{"formula": "the reaction Co(cyclo[CCHCHCHCH])* → Co* + cyclo[CCHCHCHCH]* on Si-terminated CoSi2(111)", "xc": "r2SCAN+rVV10//rev-vdW-DF2", "remark": "the same calculation in rev-vdW-DF2 missed its lab check; no saddle was found on the path", "forward barrier on the proposed reaction coordinate, measured from the adsorbed reactant [eV]": 1.00}